Computed values

the gas-phase dissociation ZrCl(NH2) → ZrCl + NH2 was studied in CCSD(T)//ωB97X-D3(BJ) (remark: not checked against measurements; a ground state's spin is unsure), where its bond dissociation energy at 0 K equals 4.59 eV.